DFT results

[r2SCAN+rVV10] HgReO4Cl (space group C2/m): Re–O nearest-neighbor distance = 1.72 angstrom, Hg–O nearest-neighbor distance = 2.12 angstrom, Hg–Cl nearest-neighbor distance = 2.32 angstrom
[r²SCAN] La4RhSn (space group P21/m): La–Rh nearest-neighbor distance = 2.79 angstrom, La–Sn nearest-neighbor distance = 3.30 angstrom